Calculated properties

r²SCAN+rVV10 gives Cmcm MgTi2O5(110) on Fm-3m SrSe(100) a work of separation of 0.622 J/m², a shortest distance across of 2.56 Å and an interface dipole of 0.237 eV.
r²SCAN+rVV10 with HSE06 band edges predicts that rhombohedral Al$_{2}$O$_{3}$(01-12) deposited on tetragonal Ba$_{2}$ZnN$_{2}$(110) has a valence offset (film less substrate) of -3.05 eV and a conduction offset (film less substrate) of 3.96 eV.
r²SCAN+rVV10 predicts that tetragonal TiAl$_{3}$(101)/post-perovskite CaPtO$_{3}$(010) has a shortest distance across of 1.71 Å and an interface dipole of -2.03 eV.
r²SCAN+rVV10 with HSE06 band edges gives monoclinic Ta$_{2}$O$_{5}$(100) deposited on SiO$_{2}$(101) [P4$_{1}$2$_{1}$2] a valence offset (film less substrate) of 0.332 eV and a conduction offset (film less substrate) of -2.54 eV. In the lab, the interface of SiO2 with Ta2O5 shows a conduction band offset of 3.1 eV (in size, film).